DFT results

Mo2BaO5 in C2/m, no. 12
functional: PET-OMat-S (machine-learned potential)
frequency of the lowest Γ-point optical mode (negative values denote imaginary frequencies): -165.8 cm⁻¹

Os2PuGe2 in I4/mmm, no. 139
functional: PET-OMat-S (machine-learned potential)
frequency of the lowest Γ-point optical mode (negative values denote imaginary frequencies): 75.28 cm⁻¹

K2UF6 in P-62m
functional: LDA+U
remark: doubtful
frequency of the lowest Γ-point optical mode (negative values denote imaginary frequencies): 76.48 cm⁻¹

NiCoCaGe2 in I-4m2, no. 119
functional: DFT (r2SCAN)
frequency of the lowest Γ-point optical mode (negative values denote imaginary frequencies): 123.7 cm⁻¹

C14H14N4O6 in P-1, no. 2
functional: PET-OMat-S+D3(BJ) (machine-learned potential)
frequency of the lowest Γ-point optical mode (negative values denote imaginary frequencies): 49.80 cm⁻¹

Al2InC in R-3m, no. 166
functional: MACE-MPA-0 (machine-learned potential)
frequency of the lowest Γ-point optical mode (negative values denote imaginary frequencies): 29.35 cm⁻¹

Ir2NiSn in P4/mmm
functional: DFT-LDA
frequency of the lowest Γ-point optical mode (negative values denote imaginary frequencies): 93.90 cm⁻¹

Ga3In2P3Sb2 in R3m, no. 160
functional: PET-OMAD-S (machine-learned potential)
frequency of the lowest Γ-point optical mode (negative values denote imaginary frequencies): 27.67 cm⁻¹